Relaxed structures from a DFT study of Ni substituting for Cu at the Σ5 (310)[001] symmetric tilt grain boundary in fcc Cu; one Ni atom per 0.20 nm² of boundary, pulled along its normal at 0 K with the lateral lattice held, 40-site bicrystal 3.6 Å across at its narrowest with boundaries 12 Å apart

They can include metastable forms, forms that only their symmetry keeps from distorting, and reference structures, such as a clean host or a free molecule. Many lattices were held, and may come from another functional. Learned potentials proposed many of the starting structures, and made any amorphous part.

A periodic cell (38 Cu and 2 Ni atoms), relaxed in r2SCAN with the lattice held, which leaves a tensile stress of 2.3 GPa along z:
40
Lattice="3.5828 0 0 0 5.6649 0 0 0 23.3143" pbc="T T T"
Cu 2.682 4.707 0.027
Cu 0.894 3.119 1.15
Cu 2.684 1.389 1.576
Cu 0.894 5.353 2.108
Cu 2.686 3.69 2.719
Cu 0.895 1.948 3.306
Cu 2.687 0.268 3.854
Cu 0.895 4.241 4.414
Cu 2.687 2.544 4.994
Cu 0.896 0.844 5.566
Cu 2.687 4.813 6.129
Cu 0.896 3.12 6.697
Cu 2.688 1.425 7.271
Cu 0.896 5.372 7.826
Ni 2.687 3.703 8.366
Cu 0.896 1.98 8.942
Cu 2.688 0.292 9.539
Cu 0.895 4.259 10.071
Cu 2.687 2.534 10.5
Cu 0.892 0.96 11.684
Cu 2.685 4.785 11.652
Cu 2.682 2.548 12.807
Cu 0.891 4.278 13.232
Cu 2.682 0.314 13.765
Cu 0.89 1.977 14.375
Cu 2.681 3.718 14.962
Cu 0.89 5.399 15.51
Cu 2.681 1.425 16.07
Cu 0.889 3.123 16.651
Cu 2.681 4.823 17.222
Cu 0.889 0.854 17.785
Cu 2.681 2.546 18.354
Cu 0.889 4.242 18.928
Cu 2.681 0.294 19.483
Ni 0.889 1.963 20.024
Cu 2.68 3.686 20.598
Cu 0.889 5.374 21.196
Cu 2.681 1.407 21.728
Cu 0.889 3.132 22.157
Cu 0.891 0.881 23.31

A periodic cell (38 Cu and 2 Ni atoms), relaxed in r2SCAN with the lattice held, which leaves a tensile stress of 7.6 GPa along z:
40
Lattice="3.5828 0 0 0 5.6649 0 0 0 24.0137" pbc="T T T"
Cu 2.683 4.661 0.039
Cu 0.891 3.074 1.175
Cu 2.683 1.343 1.637
Cu 0.891 5.318 2.174
Cu 2.683 3.652 2.81
Cu 0.891 1.927 3.406
Cu 2.683 0.246 3.973
Cu 0.891 4.227 4.548
Cu 2.683 2.534 5.148
Cu 0.891 0.841 5.733
Cu 2.683 4.815 6.316
Cu 0.892 3.13 6.896
Cu 2.683 1.439 7.487
Cu 0.892 5.391 8.058
Ni 2.683 3.722 8.617
Cu 0.892 2.019 9.195
Cu 2.684 0.323 9.814
Cu 0.892 4.299 10.352
Cu 2.683 2.572 10.823
Cu 2.684 4.831 11.996
Cu 0.893 1 12.054
Cu 2.686 2.589 13.183
Cu 0.894 4.32 13.644
Cu 2.685 0.344 14.18
Cu 0.894 2.011 14.817
Cu 2.686 3.735 15.413
Cu 0.895 5.416 15.98
Cu 2.686 1.435 16.555
Cu 0.895 3.128 17.156
Cu 2.686 4.821 17.74
Cu 0.895 0.847 18.323
Cu 2.686 2.532 18.904
Cu 0.894 4.223 19.495
Cu 2.686 0.271 20.065
Ni 0.894 1.94 20.624
Cu 2.685 3.643 21.203
Cu 0.894 5.338 21.821
Cu 2.685 1.362 22.36
Cu 0.894 3.089 22.83
Cu 0.892 0.831 24.004

A periodic cell (38 Cu and 2 Ni atoms), relaxed in r2SCAN with the lattice held, which leaves a tensile stress of 11.3 GPa along z:
40
Lattice="3.5828 0 0 0 5.6649 0 0 0 24.7131" pbc="T T T"
Cu 2.682 4.609 0.257
Cu 0.891 2.982 1.206
Cu 2.683 1.267 1.695
Cu 0.893 5.253 2.228
Cu 2.685 3.579 2.897
Cu 0.894 1.865 3.507
Cu 2.686 0.185 4.088
Cu 0.895 4.172 4.675
Cu 2.687 2.484 5.294
Cu 0.896 0.792 5.888
Cu 2.688 4.77 6.496
Cu 0.898 3.094 7.087
Cu 2.69 1.407 7.683
Cu 0.899 5.357 8.272
Ni 2.691 3.687 8.863
Cu 0.899 2.005 9.429
Cu 2.691 0.301 10.038
Cu 0.9 4.281 10.619
Cu 2.691 2.546 11.147
Cu 2.691 4.896 12.31
Cu 0.9 1.063 12.612
Cu 2.691 2.691 13.562
Cu 0.899 4.406 14.051
Cu 2.691 0.42 14.583
Cu 0.898 2.094 15.252
Cu 2.689 3.808 15.861
Cu 0.897 5.488 16.442
Cu 2.687 1.501 17.03
Cu 0.895 3.19 17.647
Cu 2.686 4.881 18.242
Cu 0.894 0.904 18.848
Cu 2.685 2.58 19.44
Cu 0.893 4.266 20.037
Cu 2.684 0.316 20.626
Ni 0.892 1.987 21.217
Cu 2.684 3.668 21.783
Cu 0.892 5.373 22.391
Cu 2.683 1.393 22.974
Cu 0.892 3.127 23.502
Cu 0.891 0.776 24.665

A periodic cell (38 Cu and 2 Ni atoms), relaxed in r2SCAN with the lattice held, which leaves a tensile stress of 14.1 GPa along z:
40
Lattice="3.5828 0 0 0 5.6649 0 0 0 25.4126" pbc="T T T"
Cu 2.697 4.567 0.41
Cu 0.907 2.917 1.235
Cu 2.698 1.214 1.76
Cu 0.907 5.206 2.299
Cu 2.699 3.524 2.986
Cu 0.907 1.82 3.605
Cu 2.699 0.139 4.207
Cu 0.907 4.127 4.808
Cu 2.698 2.443 5.439
Cu 0.907 0.754 6.042
Cu 2.697 4.732 6.673
Cu 0.906 3.059 7.276
Cu 2.697 1.377 7.877
Cu 0.905 5.324 8.48
Ni 2.695 3.652 9.102
Cu 0.903 1.984 9.661
Cu 2.695 0.271 10.26
Cu 0.9 4.254 10.874
Cu 2.693 2.522 11.463
Cu 2.683 4.947 12.629
Cu 0.887 1.109 13.119
Cu 2.679 2.759 13.942
Cu 0.888 4.461 14.466
Cu 2.678 0.468 15.007
Cu 0.887 2.15 15.692
Cu 2.678 3.855 16.312
Cu 0.886 5.536 16.913
Cu 2.678 1.547 17.515
Cu 0.887 3.231 18.146
Cu 2.678 4.92 18.749
Cu 0.888 0.942 19.38
Cu 2.68 2.614 19.983
Cu 0.889 4.297 20.584
Cu 2.681 0.349 21.187
Ni 0.891 2.022 21.809
Cu 2.682 3.689 22.367
Cu 0.891 5.403 22.967
Cu 2.685 1.419 23.582
Cu 0.893 3.153 24.169
Cu 0.903 0.727 25.335

A periodic cell (38 Cu and 2 Ni atoms), relaxed in r2SCAN with the lattice held, which leaves a tensile stress of 16.5 GPa along z:
40
Lattice="3.5828 0 0 0 5.6649 0 0 0 26.112" pbc="T T T"
Cu 2.704 4.561 0.523
Cu 0.914 2.893 1.271
Cu 2.705 1.196 1.832
Cu 0.914 5.189 2.382
Cu 2.706 3.5 3.083
Cu 0.915 1.8 3.71
Cu 2.707 0.116 4.331
Cu 0.916 4.104 4.946
Cu 2.707 2.419 5.592
Cu 0.916 0.729 6.204
Cu 2.707 4.705 6.856
Cu 0.915 3.032 7.473
Cu 2.706 1.35 8.081
Cu 0.914 5.296 8.696
Ni 2.704 3.62 9.338
Cu 0.913 1.959 9.896
Cu 2.704 0.241 10.498
Cu 0.91 4.225 11.123
Cu 2.703 2.501 11.773
Cu 2.686 4.952 12.957
Cu 0.887 1.107 13.581
Cu 2.677 2.776 14.327
Cu 0.887 4.473 14.888
Cu 2.677 0.481 15.439
Cu 0.884 2.17 16.14
Cu 2.675 3.869 16.767
Cu 0.884 5.554 17.388
Cu 2.675 1.567 18.004
Cu 0.884 3.252 18.65
Cu 2.675 4.942 19.261
Cu 0.885 0.967 19.913
Cu 2.677 2.64 20.532
Cu 0.886 4.322 21.138
Cu 2.678 0.376 21.753
Ni 0.888 2.052 22.395
Cu 2.68 3.713 22.954
Cu 0.889 5.431 23.556
Cu 2.683 1.447 24.18
Cu 0.892 3.172 24.83
Cu 0.907 0.717 26.014

A periodic cell (38 Cu and 2 Ni atoms), relaxed in r2SCAN with the lattice held, which leaves a tensile stress of 17.3 GPa along z:
40
Lattice="3.5828 0 0 0 5.6649 0 0 0 26.8114" pbc="T T T"
Cu 2.711 4.738 0.763
Cu 0.919 3.023 1.334
Cu 2.71 1.344 1.952
Cu 0.919 5.323 2.538
Cu 2.711 3.622 3.211
Cu 0.92 1.932 3.851
Cu 2.712 0.245 4.481
Cu 0.92 4.231 5.1
Cu 2.711 2.547 5.747
Cu 0.92 0.854 6.371
Cu 2.711 4.828 7.028
Cu 0.919 3.156 7.652
Cu 2.71 1.472 8.257
Cu 0.918 5.415 8.882
Ni 2.708 3.741 9.531
Cu 0.916 2.078 10.084
Cu 2.707 0.355 10.689
Cu 0.914 4.351 11.338
Cu 2.706 2.661 11.943
Cu 2.682 4.852 13.356
Cu 0.883 0.937 14.156
Cu 2.674 2.651 14.733
Cu 0.882 4.331 15.349
Cu 2.673 0.352 15.934
Cu 0.88 2.052 16.608
Cu 2.671 3.741 17.248
Cu 0.879 5.428 17.876
Cu 2.671 1.441 18.497
Cu 0.879 3.125 19.143
Cu 2.671 4.817 19.765
Cu 0.88 0.842 20.423
Cu 2.672 2.513 21.046
Cu 0.881 4.197 21.651
Cu 2.673 0.253 22.277
Ni 0.883 1.928 22.926
Cu 2.675 3.589 23.478
Cu 0.884 5.313 24.083
Cu 2.678 1.315 24.736
Cu 0.886 3.004 25.339
Cu 0.912 0.822 26.767

A periodic cell (38 Cu and 2 Ni atoms), relaxed in PBEsol with the lattice held, which leaves a tensile stress of 2.3 GPa along z:
40
Lattice="3.5692 0 0 0 5.6434 0 0 0 23.2259" pbc="T T T"
Cu 2.678 4.679 0.01
Cu 0.894 3.112 1.137
Cu 2.678 1.392 1.556
Cu 0.894 5.338 2.096
Cu 2.678 3.682 2.7
Cu 0.894 1.947 3.285
Cu 2.678 0.273 3.829
Cu 0.893 4.23 4.39
Cu 2.678 2.538 4.967
Cu 0.893 0.844 5.537
Cu 2.678 4.798 6.096
Cu 0.893 3.11 6.664
Cu 2.678 1.42 7.235
Cu 0.893 5.353 7.79
Ni 2.678 3.69 8.325
Cu 0.893 1.972 8.9
Cu 2.678 0.29 9.497
Cu 0.893 4.24 10.029
Cu 2.678 2.526 10.452
Cu 0.893 0.958 11.617
Cu 2.678 4.765 11.603
Cu 2.678 2.524 12.75
Cu 0.893 4.244 13.169
Cu 2.678 0.298 13.709
Cu 0.893 1.955 14.313
Cu 2.678 3.69 14.898
Cu 0.893 5.364 15.442
Cu 2.678 1.407 16.003
Cu 0.893 3.099 16.58
Cu 2.678 4.794 17.15
Cu 0.893 0.839 17.709
Cu 2.678 2.527 18.276
Cu 0.893 4.217 18.848
Cu 2.678 0.285 19.403
Ni 0.893 1.948 19.939
Cu 2.678 3.665 20.513
Cu 0.893 5.347 21.108
Cu 2.678 1.398 21.642
Cu 0.893 3.112 22.065
Cu 0.893 0.872 23.214

A periodic cell (38 Cu and 2 Ni atoms), relaxed in PBEsol with the lattice held, which leaves a tensile stress of 7.7 GPa along z:
40
Lattice="3.5692 0 0 0 5.6434 0 0 0 23.9227" pbc="T T T"
Cu 2.671 4.635 0.03
Cu 0.886 3.062 1.164
Cu 2.67 1.34 1.619
Cu 0.885 5.299 2.16
Cu 2.67 3.639 2.792
Cu 0.885 1.92 3.386
Cu 2.67 0.246 3.948
Cu 0.885 4.211 4.524
Cu 2.67 2.524 5.121
Cu 0.885 0.836 5.703
Cu 2.669 4.796 6.284
Cu 0.885 3.117 6.863
Cu 2.669 1.432 7.45
Cu 0.884 5.37 8.021
Ni 2.669 3.707 8.576
Cu 0.884 2.009 9.155
Cu 2.669 0.321 9.77
Cu 0.885 4.281 10.312
Cu 2.669 2.564 10.775
Cu 2.669 4.818 11.946
Cu 0.885 1.006 11.988
Cu 2.67 2.577 13.126
Cu 0.885 4.3 13.58
Cu 2.67 0.341 14.122
Cu 0.885 2.001 14.753
Cu 2.67 3.72 15.348
Cu 0.885 5.394 15.911
Cu 2.67 1.429 16.486
Cu 0.885 3.116 17.083
Cu 2.67 4.804 17.665
Cu 0.885 0.844 18.246
Cu 2.67 2.523 18.825
Cu 0.885 4.208 19.412
Cu 2.67 0.27 19.983
Ni 0.885 1.933 20.538
Cu 2.67 3.631 21.116
Cu 0.885 5.319 21.732
Cu 2.67 1.359 22.274
Cu 0.886 3.077 22.737
Cu 0.886 0.823 23.907

A periodic cell (38 Cu and 2 Ni atoms), relaxed in PBEsol with the lattice held, which leaves a tensile stress of 11.9 GPa along z:
40
Lattice="3.5692 0 0 0 5.6434 0 0 0 24.6194" pbc="T T T"
Cu 2.669 4.594 0.157
Cu 0.884 2.994 1.197
Cu 2.669 1.278 1.681
Cu 0.884 5.247 2.218
Cu 2.669 3.581 2.882
Cu 0.884 1.873 3.487
Cu 2.669 0.198 4.067
Cu 0.884 4.168 4.657
Cu 2.669 2.485 5.272
Cu 0.884 0.8 5.865
Cu 2.669 4.763 6.469
Cu 0.884 3.09 7.061
Cu 2.669 1.409 7.658
Cu 0.885 5.348 8.245
Ni 2.669 3.683 8.826
Cu 0.885 2.003 9.401
Cu 2.669 0.307 10.02
Cu 0.884 4.273 10.586
Cu 2.669 2.548 11.099
Cu 2.669 4.851 12.274
Cu 0.884 1.037 12.459
Cu 2.668 2.636 13.505
Cu 0.884 4.354 13.99
Cu 2.668 0.384 14.527
Cu 0.884 2.051 15.191
Cu 2.669 3.759 15.796
Cu 0.884 5.435 16.376
Cu 2.668 1.465 16.966
Cu 0.884 3.148 17.581
Cu 2.669 4.833 18.174
Cu 0.884 0.871 18.778
Cu 2.669 2.544 19.37
Cu 0.884 4.225 19.967
Cu 2.668 0.287 20.554
Ni 0.884 1.952 21.136
Cu 2.668 3.632 21.71
Cu 0.884 5.328 22.328
Cu 2.668 1.363 22.896
Cu 0.883 3.087 23.41
Cu 0.884 0.781 24.583

A periodic cell (38 Cu and 2 Ni atoms), relaxed in PBEsol with the lattice held, which leaves a tensile stress of 14.8 GPa along z:
40
Lattice="3.5692 0 0 0 5.6434 0 0 0 25.3162" pbc="T T T"
Cu 2.668 4.54 0.35
Cu 0.884 2.905 1.228
Cu 2.668 1.203 1.741
Cu 0.884 5.179 2.282
Cu 2.669 3.505 2.969
Cu 0.884 1.805 3.585
Cu 2.669 0.129 4.184
Cu 0.884 4.101 4.788
Cu 2.669 2.421 5.417
Cu 0.884 0.738 6.019
Cu 2.669 4.7 6.647
Cu 0.884 3.032 7.252
Cu 2.669 1.355 7.851
Cu 0.884 5.289 8.453
Ni 2.669 3.623 9.067
Cu 0.884 1.958 9.634
Cu 2.669 0.253 10.234
Cu 0.884 4.221 10.844
Cu 2.669 2.492 11.422
Cu 2.667 4.9 12.583
Cu 0.882 1.084 13.001
Cu 2.667 2.718 13.886
Cu 0.882 4.421 14.398
Cu 2.667 0.445 14.939
Cu 0.882 2.119 15.627
Cu 2.667 3.82 16.242
Cu 0.882 5.496 16.841
Cu 2.667 1.524 17.445
Cu 0.882 3.205 18.074
Cu 2.667 4.888 18.676
Cu 0.883 0.926 19.304
Cu 2.667 2.595 19.908
Cu 0.883 4.272 20.508
Cu 2.667 0.338 21.11
Ni 0.883 2.004 21.725
Cu 2.667 3.669 22.291
Cu 0.882 5.374 22.89
Cu 2.667 1.407 23.501
Cu 0.882 3.136 24.08
Cu 0.883 0.723 25.24

A periodic cell (38 Cu and 2 Ni atoms), relaxed in PBEsol with the lattice held, which leaves a tensile stress of 17.2 GPa along z:
40
Lattice="3.5692 0 0 0 5.6434 0 0 0 26.013" pbc="T T T"
Cu 2.671 4.533 0.473
Cu 0.887 2.876 1.261
Cu 2.671 1.179 1.808
Cu 0.887 5.156 2.362
Cu 2.671 3.474 3.061
Cu 0.886 1.778 3.686
Cu 2.671 0.099 4.305
Cu 0.886 4.067 4.924
Cu 2.67 2.386 5.565
Cu 0.886 0.701 6.176
Cu 2.67 4.661 6.826
Cu 0.886 2.992 7.444
Cu 2.67 1.314 8.05
Cu 0.886 5.245 8.664
Ni 2.67 3.576 9.302
Cu 0.886 1.919 9.865
Cu 2.67 0.207 10.462
Cu 0.886 4.175 11.094
Cu 2.671 2.448 11.737
Cu 2.67 4.917 12.903
Cu 0.886 1.096 13.481
Cu 2.67 2.752 14.268
Cu 0.885 4.449 14.815
Cu 2.671 0.473 15.37
Cu 0.886 2.155 16.068
Cu 2.67 3.85 16.693
Cu 0.886 5.53 17.312
Cu 2.67 1.56 17.931
Cu 0.885 3.241 18.572
Cu 2.671 4.926 19.183
Cu 0.886 0.966 19.833
Cu 2.671 2.636 20.452
Cu 0.886 4.313 21.057
Cu 2.671 0.381 21.671
Ni 0.886 2.051 22.309
Cu 2.671 3.708 22.872
Cu 0.886 5.42 23.469
Cu 2.671 1.452 24.1
Cu 0.886 3.179 24.743
Cu 0.887 0.712 25.909

A periodic cell (38 Cu and 2 Ni atoms), relaxed in PBEsol with the lattice held, which leaves a tensile stress of 19.1 GPa along z:
40
Lattice="3.5692 0 0 0 5.6434 0 0 0 26.7098" pbc="T T T"
Cu 2.671 4.555 0.592
Cu 0.887 2.875 1.302
Cu 2.671 1.182 1.886
Cu 0.886 5.153 2.46
Cu 2.671 3.465 3.157
Cu 0.886 1.772 3.795
Cu 2.671 0.089 4.43
Cu 0.886 4.053 5.062
Cu 2.67 2.371 5.714
Cu 0.886 0.683 6.335
Cu 2.671 4.64 7.001
Cu 0.886 2.969 7.634
Cu 2.67 1.29 8.245
Cu 0.886 5.218 8.871
Ni 2.67 3.547 9.523
Cu 0.885 1.891 10.086
Cu 2.671 0.176 10.689
Cu 0.886 4.141 11.325
Cu 2.671 2.426 12.029
Cu 2.67 4.895 13.228
Cu 0.886 1.066 13.951
Cu 2.67 2.746 14.657
Cu 0.886 4.439 15.242
Cu 2.67 0.467 15.816
Cu 0.886 2.156 16.514
Cu 2.671 3.85 17.151
Cu 0.887 5.534 17.785
Cu 2.671 1.569 18.418
Cu 0.887 3.251 19.071
Cu 2.672 4.938 19.692
Cu 0.887 0.982 20.358
Cu 2.672 2.654 20.99
Cu 0.888 4.333 21.601
Cu 2.672 0.404 22.227
Ni 0.888 2.076 22.878
Cu 2.672 3.731 23.442
Cu 0.888 5.447 24.046
Cu 2.672 1.482 24.683
Cu 0.887 3.198 25.387
Cu 0.887 0.726 26.582

A periodic cell (38 Cu and 2 Ni atoms), relaxed in PBEsol with the lattice held, which leaves a tensile stress of 19.3 GPa along z:
40
Lattice="3.5692 0 0 0 5.6434 0 0 0 26.884" pbc="T T T"
Cu 2.667 4.616 0.654
Cu 0.882 2.923 1.317
Cu 2.666 1.233 1.916
Cu 0.882 5.201 2.499
Cu 2.666 3.509 3.188
Cu 0.881 1.819 3.83
Cu 2.666 0.134 4.466
Cu 0.881 4.099 5.099
Cu 2.666 2.416 5.753
Cu 0.881 0.727 6.376
Cu 2.666 4.682 7.044
Cu 0.881 3.011 7.678
Cu 2.665 1.331 8.287
Cu 0.881 5.259 8.917
Ni 2.666 3.586 9.57
Cu 0.881 1.93 10.131
Cu 2.665 0.214 10.741
Cu 0.881 4.182 11.376
Cu 2.666 2.479 12.067
Cu 2.664 4.854 13.322
Cu 0.879 1.009 14.093
Cu 2.663 2.702 14.757
Cu 0.878 4.391 15.356
Cu 2.663 0.423 15.94
Cu 0.878 2.115 16.628
Cu 2.663 3.805 17.27
Cu 0.879 5.49 17.906
Cu 2.663 1.526 18.54
Cu 0.879 3.209 19.192
Cu 2.663 4.897 19.817
Cu 0.878 0.942 20.485
Cu 2.663 2.613 21.118
Cu 0.878 4.293 21.728
Cu 2.663 0.365 22.357
Ni 0.878 2.036 23.01
Cu 2.663 3.693 23.571
Cu 0.878 5.41 24.18
Cu 2.662 1.442 24.816
Cu 0.878 3.144 25.507
Cu 0.88 0.769 26.767

A periodic cell (38 Cu and 2 Ni atoms), relaxed in RPBE with the lattice held, which leaves a tensile stress of 1.9 GPa along z:
40
Lattice="3.6801 0 0 0 5.8187 0 0 0 23.9472" pbc="T T T"
Cu 2.758 4.833 0.014
Cu 0.917 3.209 1.178
Cu 2.757 1.435 1.613
Cu 0.916 5.506 2.166
Cu 2.756 3.796 2.792
Cu 0.917 2.009 3.391
Cu 2.757 0.282 3.957
Cu 0.916 4.363 4.53
Cu 2.757 2.618 5.128
Cu 0.917 0.872 5.712
Cu 2.757 4.946 6.293
Cu 0.917 3.209 6.875
Cu 2.757 1.466 7.464
Cu 0.917 5.515 8.032
Ni 2.758 3.802 8.588
Cu 0.917 2.035 9.173
Cu 2.757 0.294 9.79
Cu 0.917 4.368 10.334
Cu 2.757 2.601 10.774
Cu 0.918 0.976 11.984
Cu 2.758 4.904 11.964
Cu 2.757 2.598 13.151
Cu 0.917 4.373 13.587
Cu 2.757 0.302 14.139
Cu 0.917 2.012 14.766
Cu 2.757 3.8 15.364
Cu 0.917 5.526 15.93
Cu 2.757 1.446 16.503
Cu 0.917 3.191 17.101
Cu 2.758 4.937 17.685
Cu 0.917 0.863 18.266
Cu 2.757 2.6 18.848
Cu 0.917 4.343 19.437
Cu 2.757 0.293 20.006
Ni 0.917 2.005 20.561
Cu 2.757 3.773 21.146
Cu 0.917 5.515 21.763
Cu 2.757 1.441 22.308
Cu 0.917 3.208 22.748
Cu 0.917 0.904 23.937

A periodic cell (38 Cu and 2 Ni atoms), relaxed in RPBE with the lattice held, which leaves a tensile stress of 5.9 GPa along z:
40
Lattice="3.6801 0 0 0 5.8187 0 0 0 24.6656" pbc="T T T"
Cu 2.753 4.789 0.041
Cu 0.915 3.16 1.205
Cu 2.755 1.384 1.677
Cu 0.915 5.468 2.231
Cu 2.755 3.753 2.885
Cu 0.915 1.982 3.495
Cu 2.755 0.254 4.079
Cu 0.915 4.342 4.667
Cu 2.755 2.603 5.285
Cu 0.915 0.863 5.883
Cu 2.755 4.943 6.485
Cu 0.915 3.214 7.08
Cu 2.755 1.476 7.685
Cu 0.915 5.531 8.269
Ni 2.755 3.818 8.845
Cu 0.915 2.071 9.433
Cu 2.755 0.323 10.069
Cu 0.915 4.408 10.623
Cu 2.755 2.638 11.106
Cu 2.755 4.957 12.316
Cu 0.913 1.025 12.376
Cu 2.755 2.653 13.537
Cu 0.915 4.428 14.009
Cu 2.755 0.345 14.563
Cu 0.915 2.06 15.218
Cu 2.755 3.831 15.827
Cu 0.915 5.558 16.412
Cu 2.755 1.469 16.999
Cu 0.915 3.209 17.617
Cu 2.755 4.948 18.215
Cu 0.915 0.869 18.818
Cu 2.755 2.598 19.412
Cu 0.915 4.336 20.018
Cu 2.755 0.281 20.602
Ni 0.915 1.994 21.178
Cu 2.755 3.74 21.765
Cu 0.915 5.489 22.403
Cu 2.755 1.404 22.956
Cu 0.915 3.174 23.438
Cu 0.914 0.856 24.649

A periodic cell (38 Cu and 2 Ni atoms), relaxed in RPBE with the lattice held, which leaves a tensile stress of 8.8 GPa along z:
40
Lattice="3.6801 0 0 0 5.8187 0 0 0 25.384" pbc="T T T"
Cu 2.759 4.74 0.242
Cu 0.919 3.071 1.236
Cu 2.759 1.307 1.736
Cu 0.919 5.402 2.281
Cu 2.759 3.679 2.972
Cu 0.919 1.918 3.594
Cu 2.759 0.19 4.194
Cu 0.919 4.284 4.796
Cu 2.759 2.548 5.431
Cu 0.919 0.81 6.038
Cu 2.759 4.892 6.667
Cu 0.919 3.169 7.274
Cu 2.759 1.437 7.884
Cu 0.919 5.489 8.486
Ni 2.759 3.774 9.095
Cu 0.919 2.049 9.672
Cu 2.759 0.29 10.298
Cu 0.919 4.38 10.892
Cu 2.76 2.603 11.437
Cu 2.758 5.007 12.638
Cu 0.917 1.071 12.943
Cu 2.758 2.741 13.929
Cu 0.918 4.504 14.429
Cu 2.759 0.409 14.974
Cu 0.919 2.131 15.665
Cu 2.759 3.892 16.287
Cu 0.919 5.62 16.888
Cu 2.759 1.525 17.489
Cu 0.919 3.261 18.124
Cu 2.759 4.999 18.732
Cu 0.919 0.916 19.36
Cu 2.759 2.639 19.967
Cu 0.919 4.371 20.578
Cu 2.759 0.318 21.18
Ni 0.918 2.034 21.788
Cu 2.759 3.758 22.366
Cu 0.919 5.516 22.993
Cu 2.759 1.427 23.586
Cu 0.919 3.203 24.129
Cu 0.919 0.804 25.332

A periodic cell (38 Cu and 2 Ni atoms), relaxed in RPBE with the lattice held, which leaves a tensile stress of 10.9 GPa along z:
40
Lattice="3.6801 0 0 0 5.8187 0 0 0 26.1024" pbc="T T T"
Cu 2.756 4.705 0.406
Cu 0.916 3.011 1.27
Cu 2.756 1.257 1.805
Cu 0.916 5.357 2.356
Cu 2.755 3.626 3.068
Cu 0.916 1.874 3.699
Cu 2.756 0.144 4.319
Cu 0.916 4.238 4.938
Cu 2.756 2.505 5.587
Cu 0.916 0.767 6.203
Cu 2.756 4.849 6.857
Cu 0.917 3.129 7.477
Cu 2.756 1.399 8.092
Cu 0.916 5.448 8.709
Ni 2.756 3.731 9.346
Cu 0.915 2.02 9.917
Cu 2.756 0.254 10.533
Cu 0.916 4.348 11.158
Cu 2.755 2.572 11.767
Cu 2.757 5.05 12.971
Cu 0.917 1.11 13.459
Cu 2.757 2.805 14.322
Cu 0.917 4.557 14.858
Cu 2.757 0.457 15.407
Cu 0.917 2.187 16.121
Cu 2.756 3.941 16.751
Cu 0.917 5.67 17.374
Cu 2.756 1.576 17.989
Cu 0.917 3.309 18.639
Cu 2.756 5.046 19.256
Cu 0.917 0.966 19.908
Cu 2.757 2.684 20.529
Cu 0.916 4.414 21.143
Cu 2.756 0.365 21.761
Ni 0.917 2.083 22.399
Cu 2.756 3.794 22.97
Cu 0.916 5.56 23.585
Cu 2.756 1.467 24.209
Cu 0.916 3.243 24.819
Cu 0.916 0.766 26.021

A periodic cell (38 Cu and 2 Ni atoms), relaxed in RPBE with the lattice held, which leaves a tensile stress of 12.6 GPa along z:
40
Lattice="3.6801 0 0 0 5.8187 0 0 0 26.8208" pbc="T T T"
Cu 2.754 4.706 0.532
Cu 0.913 2.992 1.308
Cu 2.754 1.244 1.878
Cu 0.914 5.345 2.443
Cu 2.754 3.606 3.165
Cu 0.913 1.857 3.807
Cu 2.754 0.124 4.447
Cu 0.914 4.216 5.08
Cu 2.754 2.482 5.742
Cu 0.914 0.743 6.369
Cu 2.753 4.822 7.042
Cu 0.913 3.102 7.677
Cu 2.753 1.373 8.297
Cu 0.913 5.419 8.926
Ni 2.754 3.699 9.585
Cu 0.913 1.995 10.154
Cu 2.753 0.223 10.77
Cu 0.913 4.317 11.408
Cu 2.753 2.55 12.082
Cu 2.753 5.058 13.306
Cu 0.914 1.112 13.947
Cu 2.753 2.827 14.719
Cu 0.913 4.575 15.291
Cu 2.753 0.475 15.855
Cu 0.914 2.213 16.576
Cu 2.753 3.962 17.219
Cu 0.914 5.695 17.859
Cu 2.754 1.603 18.492
Cu 0.914 3.338 19.154
Cu 2.753 5.077 19.78
Cu 0.914 0.997 20.454
Cu 2.754 2.717 21.089
Cu 0.914 4.447 21.709
Cu 2.754 0.401 22.338
Ni 0.914 2.121 22.997
Cu 2.754 3.824 23.566
Cu 0.914 5.597 24.182
Cu 2.754 1.503 24.821
Cu 0.914 3.271 25.494
Cu 0.914 0.761 26.716

A periodic cell (38 Cu and 2 Ni atoms), relaxed in RPBE with the lattice held, which leaves a tensile stress of 13.3 GPa along z:
40
Lattice="3.6801 0 0 0 5.8187 0 0 0 27.18" pbc="T T T"
Cu 2.757 4.731 0.607
Cu 0.917 3.005 1.336
Cu 2.757 1.259 1.925
Cu 0.916 5.356 2.501
Cu 2.757 3.614 3.223
Cu 0.917 1.867 3.87
Cu 2.756 0.133 4.518
Cu 0.917 4.221 5.158
Cu 2.757 2.486 5.825
Cu 0.916 0.746 6.457
Cu 2.757 4.823 7.14
Cu 0.917 3.102 7.781
Cu 2.756 1.373 8.402
Cu 0.916 5.417 9.039
Ni 2.757 3.696 9.704
Cu 0.917 1.993 10.271
Cu 2.757 0.22 10.892
Cu 0.917 4.312 11.533
Cu 2.757 2.556 12.229
Cu 2.757 5.04 13.482
Cu 0.918 1.085 14.199
Cu 2.758 2.814 14.924
Cu 0.918 4.559 15.516
Cu 2.758 0.462 16.091
Cu 0.918 2.204 16.811
Cu 2.758 3.951 17.46
Cu 0.917 5.687 18.107
Cu 2.758 1.598 18.747
Cu 0.918 3.333 19.415
Cu 2.758 5.075 20.047
Cu 0.918 0.997 20.73
Cu 2.757 2.717 21.373
Cu 0.918 4.448 21.992
Cu 2.758 0.404 22.629
Ni 0.918 2.126 23.295
Cu 2.758 3.829 23.862
Cu 0.918 5.602 24.483
Cu 2.757 1.51 25.123
Cu 0.917 3.267 25.823
Cu 0.916 0.779 27.073
